Calculated properties

| Formula | Symmetry | System | Functional | Remark | Result |
|---|---|---|---|---|---|
| rhombohedral lanthanum aluminum oxide | #167 | N interstitial defect (N<sub>i</sub>), atoms exchanged with reservoirs of the pure elements | rev-vdW-DF2 with HSE06 band edges | a lower state may be missing; not checked against measurements | formation energy with Fermi level in mid gap 5.51 eV; most stable charge with Fermi level in mid gap -1 e |
| zinc-blende GaAs | F-43m | interstitial Fe, charge +1, spin 3/2, about C3v symmetry, nucleus: As with 4 Ga at 2.47 to 2.53 Å and 1 Fe at 2.78 Å, 2.78 Å from the atom with the most spin, mean of 3 alike | DD-PBE0 on HSE06 geometries | the isotropic part lacks core polarization | isotropic ⁷⁵As hyperfine coupling a 30.6 MHz; axial ⁷⁵As hyperfine coupling b (A∥ = a + 2b) 1.97 MHz |
| amorphous 3:2:1 indium-gallium-zinc oxide | - | O atom (neighbours Ga at 1.81 Å (which has 4 O), Zn at 2.00 Å (4 O), In at 2.08 Å (5 O); 2.46 Å from the defect) at an O vacancy (charge +2; the missing O was bonded to 1 In, 1 Ga and 1 Zn; nearest metals In at 2.2 Å, Ga at 2.5 Å, Zn at 2.7 Å, Zn at 2.7 Å and In at 3.5 Å) | HSE06 on r²SCAN geometries | such values missed their lab check; a learned potential made the glass | quadrupole coupling C_Q of ¹⁷O 5.44 MHz; field-gradient asymmetry η 0.30 |
| (V_N + H) near the interface of polar-oriented Al<sub>0.25</sub>Ga<sub>0.75</sub>N with overlying Si<sub>3</sub>N<sub>4</sub> | - | depth 1.4 Å in a-Si<sub>3</sub>N<sub>4</sub> from interface 2 with the N face (000-1) of Al<sub>0.25</sub>Ga<sub>0.75</sub>N | DFT-r2SCAN | one site in one model; shallow levels aren't counted; the passivant doesn't stay bonded at the defect; its depth differs with its charge | stable charge with the Fermi level at the VBM of Al0.25Ga0.75N 2 e; stable charge with the Fermi level at the CBM of Al0.25Ga0.75N 0.00 e |
| silicon adatom on iridium (110) | - | - | transition-state theory on RPBE with PBEsol's prefactor | the same calculation in r2SCAN+rVV10 missed its lab check on barriers | rate per path of hopping in the easiest direction (25 °C) 3.4e+07 s⁻¹; rate per path of hopping in the easiest direction (100 °C) 3.2e+08 s⁻¹; rate per path of hopping in the easiest direction (250 °C) 4.2e+09 s⁻¹; rate per path of hopping in the easiest direction (400 °C) 1.7e+10 s⁻¹ |
| nonpolar orthorhombic Pbcn polymorph of HfO<sub>2</sub> at cation fractions of 3.12% Sr and 3.12% W | - | zero external stress, random alloy modelled by one Hf<sub>30</sub>SrWO<sub>64</sub> SQS | DFT-r2SCAN | not checked against measurements | energy relative to the polar Pca21 phase 5.1 meV per formula unit |
| monoclinic ZrO2 | P21/c | vanadium (V, which isn't a vacancy) on Zr's site, charge 0, spin 1/2, about C1 symmetry, nucleus: O with 1 V at 1.76 Å and 2 Zr at 2.27 to 2.28 Å, 1.76 Å from the atom with the most spin | r²SCAN on HSE06 geometries | in a test radical the isotropic part was over 25% off the all-electron value | isotropic ¹⁷O hyperfine coupling a 10.0 MHz; axial ¹⁷O hyperfine coupling b (A∥ = a + 2b) 3.67 MHz |
| Mo(C<sub>6</sub>H<sub>6</sub>)<sub>2</sub>(ads) → Mo(C<sub>6</sub>H<sub>6</sub>)(ads) + C<sub>6</sub>H<sub>6</sub>(ads) on Mo(111) | - | - | r²SCAN+rVV10//rev-vdW-DF2 | the same calculation in rev-vdW-DF2 missed its lab check; the path may rise further; only an estimate, as no saddle converged | activation barrier from the adsorbed reactant 1.56 eV; energy of the transition state relative to the gas-phase reactant -0.17 eV |
| gaseous Si2HCl5 | - | name: pentachlorodisilane | binary-encounter-Bethe (BEB) theory on G0W0 levels//ωB97X-D3(BJ) | not checked against measurements | total electron-impact ionization cross section at 12 eV 0.161 Å²; total electron-impact ionization cross section at 15 eV 2.57 Å²; total electron-impact ionization cross section at 20 eV 8.30 Å²; total electron-impact ionization cross section at 30 eV 16.0 Å²; total electron-impact ionization cross section at 50 eV 21.7 Å²; total electron-impact ionization cross section at 70 eV 22.6 Å² |
| elementary step Si<sub>2</sub>H<sub>6</sub>(ads) → SiH<sub>3</sub>SiH<sub>2</sub>(ads) + H(ads) on NiSi(111) terminated by both Ni and Si, at a 1-dimethylamino-2-propoxide precoverage of 1.9 nm⁻² | - | 1.54 nm² cell, dmap: 1-dimethylamino-2-propoxide | rev-vdW-DF2 | this method missed its lab check on clean surfaces' barriers; an adsorbed state may be short-lived; the layer has a lower arrangement that the search missed; the surface itself rearranges | activation barrier from the adsorbed reactant 0.03 eV |
| an extra Ti atom in amorphous Si2N2O | - | mean over cells' lowest sites | PBEsol on r²SCAN geometries | not checked against measurements; a learned potential made the glass; the guest binds to a flaw of the glass in some cells; this method may prefer other sites | transition level above valence band (+2/+1) 0.79 eV; transition level above valence band (+1/0) 2.03 eV |
| polar Pca2₁ phase of Hf<sub>0.5</sub>Zr<sub>0.5</sub>O<sub>2</sub> with 6.25 cat.% Al and Cl on 3.12% of anion sites | - | zero external stress, random alloy modelled by one Hf<sub>15</sub>Zr<sub>15</sub>Al<sub>2</sub>O<sub>62</sub>Cl<sub>2</sub> SQS | r²SCAN+rVV10 | - | mean Bader charge of Al 2.58 e; mean Bader charge of Hf 2.73 e; mean Bader charge of Zr 2.68 e; mean Bader charge of O -1.37 e; mean Bader charge of Cl -0.77 e |
| 3C-carborundum | - | Si-site Pt (Pt<sub>Si</sub>), 3C polytype, charge 0, spin 1, about Cs symmetry, nucleus: C with 3 Si at 1.84 to 1.88 Å and 1 Pt at 2.05 Å, 2.05 Å from the atom with the most spin | r²SCAN on HSE06 geometries | the ground state is unsure; in a test radical the isotropic part was over 25% off the all-electron value | isotropic ¹³C hyperfine coupling a 16.0 MHz; axial ¹³C hyperfine coupling b (A∥ = a + 2b) 8.63 MHz |
| a shorted capacitor of polar (Pca21) Hf0.5Zr0.5O2 (001) on Ti-ended TiN(111) and under Mo(110) | - | 8 cation planes thick, ordered alloy, rock-salt TiN and bcc Mo strained to fit the film, abrupt single-domain model, polarization counted from cubic fluorite, at the bottom electrode | r²SCAN+rVV10 | this method missed its lab check; includes any change in the interface's bonding | change in the electron barrier on polarization switching (pointing away from the electrode minus toward it) 0.64 eV; effective screening length 0.055 Å |
| distorted cubic TaN(100) without adsorbates | - | I atom (bonded to Hf, and to Ta of the surface; one of 4 alike) of intact adsorbed HfI4, surface coverage 0.65 nm⁻² | r²SCAN ΔSCF on r²SCAN+rVV10 geometries | its lab check passed, but had no case like this; the thin slab distorts; the surface is metastable, as it has a lower form; the slab is probably too thin, so it may be 0.4 eV off | core-level I 3d5/2 binding energy (from the Fermi level, calibrated to one measured line) 620.45 eV |
| hydroxylated monoclinic HfO<sub>2</sub> (-111) with terminal and bridging OH densities of 2.3 and 2.3 nm⁻² respectively | - | reaction O-H* + O-SiCl3* → (O)2SiCl2* + HCl (later ligand exchange; following O-H* + SiCl4 → O-SiCl3* + HCl; the grafted Si is bonded to two O of the surface), A<sub>cell</sub> = 1.31 nm² | transition-state theory on HSE06-D3(BJ)//r²SCAN+rVV10 | r2SCAN+rVV10 missed its lab check on barriers; other bonds change too; the forward barrier counts from a state in which a bond has already changed; the products lie above the transition state; the saddle may be that of another motion | log10 of the rate constant of crossing the barrier in s⁻¹ (from an intermediate, 100 °C) -3.1; log10 of the rate constant of crossing the barrier in s⁻¹ (from an intermediate, 200 °C) 0.5; log10 of the rate constant of crossing the barrier in s⁻¹ (from an intermediate, 300 °C) 2.8; log10 of the rate constant of crossing the barrier in s⁻¹ (from an intermediate, 400 °C) 4.5 |
| alpha-Al2O3 | R-3c | Co on Al's site, charge -1, spin 3/2, about C3 symmetry, nucleus: Al with 6 O at 1.83 to 2.02 Å, 2.78 Å from the atom with the most spin, mean of 3 alike | r²SCAN on HSE06 geometries | the isotropic part lacks core polarization | isotropic ²⁷Al hyperfine coupling a -0.33 MHz; axial ²⁷Al hyperfine coupling b (A∥ = a + 2b) 0.86 MHz |
| titanium(IV) oxide | #141 | anatase, shearing (001) planes in the [010] direction, other stresses allowed to relax | RPBE | past the first instability in r2SCAN | true shear stress (at 21% shear strain) 4.98 GPa |
| platinum dialuminide | #225 | I interstitial migration, I kicks out a host Pt in its rest configuration, highest-energy saddle point for 3D diffusion, 4×Pt and 4×Al around I, displaced host Al | DFT-r2SCAN | - | vibrational energy ħω of I in the fixed host (lower of two modes across the path) 8 meV; vibrational energy ħω of I in the fixed host (higher of two modes across the path) 22 meV |
| gallium mononitride | - | Ga-site Nb (Nb<sub>Ga</sub>), charge +1, spin 1/2, about C1 symmetry, nucleus: Ga with 4 N at 1.93 to 1.96 Å, 3.28 Å from the atom with the most spin, the lower in isotropic coupling's size of 2 such | r²SCAN on HSE06 geometries | - | quadrupole coupling eQVzz/h of ⁶⁹Ga 10.2 MHz; net spin on the atom (in its Voronoi cell) 0.011 electrons |
| rutile tin(IV) oxide | - | In–N complex (In<sub>Sn</sub>–N<sub>O</sub>), charge +3, spin 1/2, about C1 symmetry, nucleus: Sn with 6 O at 2.02 to 2.24 Å, 3.1 Å from the atom with the most spin | DFT-HSE06 | - | net spin on the atom (in its Voronoi cell) 0.008 electrons; net s spin on the atom (in its PAW sphere) 0.005 electrons; net p spin on the atom (in its PAW sphere) 0.005 electrons; net d spin on the atom (in its PAW sphere) 0.003 electrons |
| amorphous 2:1:1 indium-gallium-zinc oxide | - | O atom (bonded to 2 In and 1 Zn; to 3 In and 1 Zn without the defect; 2.66 Å from the defect) at interstitial H (charge -1; as a hydroxyl; nearest metals Zn at 2.6 Å, In at 2.7 Å, In at 3.0 Å, In at 3.1 Å and In at 3.1 Å) | HSE06 on r²SCAN geometries | such values missed their lab check; a learned potential made the glass; metals trap two of the electrons, and in HSE06 such forms are almost never as stable as charge +1; includes a lasting rearrangement of the glass | quadrupole coupling C_Q of ¹⁷O -3.91 MHz |
| Al | Fm-3m | Ir migration by the vacancy mechanism, on Al's site, paired with a vacancy of Al | DFT-r2SCAN | - | magnetic moment of Ir (at the transition state) 0 μB; relaxation volume (at the transition state) -2.6 Å³; shortest Ir-Al distance (at the transition state) 2.41 Å |
| amorphous In-Zn oxide (In:Zn = 1:1) | - | In atom (bonded to 5 O; 3.97 Å from the defect) at interstitial H (charge -1; as H on metal; nearest metals Zn at 1.7 Å, Zn at 1.8 Å, Zn at 2.8 Å, Zn at 3.1 Å and In at 3.5 Å) | DFT-r2SCAN | such values missed their lab check, which had only other elements; a learned potential made the glass; usually not the lowest form at this charge | quadrupole coupling C_Q of ¹¹⁵In 288 MHz; field-gradient asymmetry η 0.01 |
| β-Si3N4(0001) with 6.0 NH2 and 6.0 NH per nm² | - | etch step (*N)2(*NH)HfF + HF(g) + H2O(g) → (*N)2HfF2···*NH2 + H2O(g) (HF adding across the Hf-N back bond (to *NH), with H2O as the proton's relay; Hf in place of the reacting Si atom; the site also has a dative bond to *NH), 1.50 nm² cell | HSE06-D3(BJ)//r²SCAN+rVV10 | not checked against measurements | co-adsorption energy of both molecules before reaction (negative if bound) -1.39 eV |
| clean InN (10-10) facet | - | reaction GaCl3(g) → GaCl2* + Cl* (dissociative adsorption; GaCl2 goes to the In atom and Cl to the N atom) at two top atoms that face each other across a trough (bare In and bare N), in-plane supercell area 1.61 nm² | rev-vdW-DF2//r²SCAN+rVV10 | not checked against measurements; a carrier lies partly on the slab's underside | adsorption energy before reaction (negative if bound) -3.12 eV; reaction energy (from the separated reactants to the product) -1.26 eV |
| LaF3(0001) | - | reaction La* + 3 F* + 2 H2O(g) → La vacancy + LaF(OH)2(g) + 2 HF(g) at a top La atom (originally bonded to 9 F), 1.33 nm² cell | RPBE//r²SCAN+rVV10 | r2SCAN+rVV10 missed its lab check on which materials etch | overall reaction energy per atom removed 4.51 eV |
| elemental silicon | - | N–Se complex (N<sub>Si</sub>–Se<sub>Si</sub>), charge 0, spin 1/2, about C3v symmetry, nucleus: Si with 4 Si at 2.36 Å, 4.45 Å from the atom with the most spin, mean of 3 alike | PBEsol on HSE06 geometries | the cell is far too small for this state; sensitive to the k-mesh; the isotropic part lacks core polarization | isotropic ²⁹Si hyperfine coupling a -15.4 MHz; axial ²⁹Si hyperfine coupling b (A∥ = a + 2b) 0.03 MHz |
| the reaction CF* → C* + F* on Ru(0001) precovered with 3.9 O per nm² | - | 1.02 nm² cell | harmonic transition-state theory on r²SCAN+rVV10//rev-vdW-DF2 | the same calculation in rev-vdW-DF2 missed its lab check on clean surfaces' barriers | log10 of the forward rate constant in s⁻¹ (200 °C) 1.0; log10 of the forward rate constant in s⁻¹ (300 °C) 3.1; log10 of the forward rate constant in s⁻¹ (400 °C) 4.6; log10 of the backward rate constant in s⁻¹ (300 °C, per site at unit coverages) 0.5 |
| water-induced Si–N bond scission in aqueous SiF<sub>3</sub>-NHBH<sub>2</sub> (a molecular model of SiBN) | - | in neat water with 3 additional explicit waters, associative route | ωB97M-V/SMD//B3LYP-D4 | this method missed its lab check; no saddle was found, so a constrained structure stands in for it; in ωB97M-V/SMD it lies below a neighboring minimum, so is no barrier from that side | Gibbs energy of the first transition state relative to the separated reactants (Si-O forms, 25 °C) 21.5 kJ/mol |
| amorphous InGaO_x (In/Ga = 3/1) | - | In atom (neighbours O at 2.09, 2.16, 2.20, 2.27, 2.27 and 2.27 Å; nearest metal Ga at 3.25 Å; 5.6 Å from the defect) at an O vacancy holding one H (charge 0; as H on metal; the missing O was bonded to 2 In and 1 Ga; nearest metals In at 2.0 Å, Ga at 2.2 Å, Ga at 2.9 Å, In at 3.3 Å and In at 3.6 Å) | HSE06 on r²SCAN geometries | not checked against measurements; a learned potential made the glass; it may ionize in a larger cell; this method's Ga and In couplings were 30 to 70% too small in two measured radicals; the isotropic part lacks core polarization; this form is never the stable one in HSE06 | isotropic ¹¹⁵In hyperfine coupling 150 MHz; principal ¹¹⁵In hyperfine value (smallest in size) 148 MHz; principal ¹¹⁵In hyperfine value (middle in size) 148 MHz; principal ¹¹⁵In hyperfine value (largest in size) 154 MHz |
| near-interface V_O at Si(001)/SiO<sub>2</sub>, interface model 3 | - | 0.1 Å into the amorphous SiO2 from interface 1, total charge 0, reaction: Si-Si + H2O → Si-OH + H-Si | r²SCAN+rVV10 | one path at one site in one model; not checked against measurements | forward barrier 1.74 eV; reverse barrier 2.39 eV; reaction energy (final less initial state) -0.64 eV |